Computed values

Task: estimate the strained cells' levels (r²SCAN, without spin-orbit coupling) result for CuCdAuSiTe4 (I-4) (temperature: 300, bands: hse06, carriers: electrons, doping: 19).
Answer: conduction-band deformation potential 6.2 eV

Task: estimate the Boltzmann equation in r²SCAN+rVV10 result for KCdInSe3 (Cc) (temperature: 300).
Answer: average lattice thermal conductivity at 300 K from the Boltzmann transport equation with r2SCAN 0.48 W m-1 K-1, smallest eigenvalue of the κ_L tensor at 300 K (r2SCAN-BTE) 0.27 W m-1 K-1, κ_L,max/κ_L,min at 300 K (r2SCAN, BTE) 2.17, r2SCAN+vdW average phonon linewidth-to-frequency ratio at 300 K 4.3 % and wave-like tunneling fraction of the lattice thermal conductivity at 300 K from r2SCAN with van der Waals corrections 38 %

Task: estimate the r²SCAN+rVV10 result for Bi5Se8 (F-43m).
Answer: D_calc 6.48 g cm⁻³, decomposition energy ΔE_d (compound minus competing phases) 113 meV/atom, cohesive energy 2.93 eV per atom and DOS at the Fermi level 0.38 per eV per atom

Task: estimate the r2SCAN result for Ba8Pd3Pt2 (C2/m).
Answer: E_form -0.59 eV per atom

Task: estimate the HSE06 result for Zn3SiAs2Se2 (P-4m2).
Answer: theoretical lowest direct bandgap 1.38 eV and theoretical band gap in the presence of spin-orbit coupling 1.27 eV

Q: What does HSE06 give for LiSrGa2AlN4 (P4_2/m)?
A: The theoretical bandgap is 3.66 eV.

Task: estimate the HSE06 result for Rb2Sn2S3 (I2_13).
Answer: theoretical lowest direct bandgap 1.65 eV

Q: What does r2SCAN give for Li2PtGe (F-43m)?
A: The cell volume per atom is 13.5 A^3/atom.